First-principles data

[HSE06 on r2SCAN geometries] HfO2, recoiling Hf atom, monoclinic baddeleyite structure, axes a < b < c, β = 99°, bonded to 7 O, 192-atom cell at 0 K, kicked about 3° off the line of one of its bonds, towards that neighbour, 3° from pointing at a bonded neighbour, 112° from the c axis, on a line that passes 0.2 Å from the O atom 2.0 Å ahead, one trajectory after a recoil of 51.4 eV (remark: not checked against measurements): stored energy E_stored of the displacement damage after structural relaxation = 13.66 eV